DFT results

TaNi₅Cu₂ in No. 139 by r2SCAN meta-GGA (remark: metallic, and in good metals electrons carry most of the heat) -> K/G 2.43, longitudinal wave speed c_L 5.50 km/s, transverse wave speed c_T 2.84 km/s, Debye sound velocity v_D 3.18 km/s, Debye temperature 419 K, minimum lattice contribution to the thermal conductivity 1.2 W m-1 K-1
KS₂O₃ in No. 9 by r2SCAN meta-GGA -> ΔE_hull 39 meV/atom, cohesive energy of the solid 4.01 eV/atom, density 2.28 g/cm3; vs measured: density 2.296 g/cm³
Fr₂MnI₅ in No. 107 by r2SCAN+U+rVV10 -> ΔE_hull 72 meV/atom, density 4.96 g/cm3, ΔH_f (incl. SOC) -1.144 eV/atom
Sr₂Pt₂Sb in No. 15 by r2SCAN+rVV10 -> Fermi-level DOS including spin-orbit effects 0.47 per eV per atom
Ca₃LaRhO₆ in No. 167 by HSE06 hybrid DFT -> computed minimum direct energy gap 3.85 eV, computed E_g^SOC 3.79 eV
K₅H₃S₅O₁₄ in No. 12 by r2SCAN shifted to the HSE06 gap -> refractive index in the long-wavelength limit 1.56, electronic part of the relative permittivity (ε_el) 2.44, RI at 589 nm 1.58, birefringence in the long-wavelength limit 0.047, birefringence value (Δn) at λ = 589 nm 0.060, Abbe number V_d 48
2H-NbTe₂ by r2SCAN+rVV10 -> ε″ (interband, 3 eV) 8.3, ε″ (interband, 5 eV) 11
Cs₃NaNp₃S₈ in No. 166 by r2SCAN+rVV10 shifted to the HSE06 gap -> computed absorption threshold measured from the band-gap energy 0.24 eV, photon energy hν at the 10 per micron onset of direct absorption 3.04 eV, linear absorption coefficient (direct transitions, 589 nm) 0.00 per μm, photovoltaic efficiency limit of a 0.5 μm film from direct optical transitions 12.9 %